DFT results

r2SCAN+rVV10 run on tetragonal ZrAl3(001) with a C49 ZrSi2(010) overlayer finished: separation work = 3.02 J/m², shortest distance across the interface = 2.47 Å, contact potential = 0.15 eV
r2SCAN+rVV10 run on I4/mmm In(101) on Fm-3m CeO2(111) (remark: this method failed a lab check: work of separation) finished: separation work = 0.88 J/m²
r2SCAN+rVV10 run on cubic GeTe(111) with a pyrochlore Bi2Ru2O7(111) overlayer (remark: this method failed a lab check: work of separation) finished: separation work = 0.99 J/m²
r2SCAN+rVV10 run on pyrite CuS2(100) with a hexagonal C(0001) overlayer finished: separation work = 0.34 J/m², shortest distance across the interface = 3.27 Å, contact potential = -1.26 eV